First-principles data

DFT-PBEsol run on WCo₃PtNi₃ (P4̄m2), ε_[110] = +1%, uniaxial finished: volume = 11.5 Å³ per atom
DFT-r2SCAN run on RuCoIrPtSi8 (Pmm2), +1.2% biaxial strain in the (001) plane finished: volume = 14.7 Å³ per atom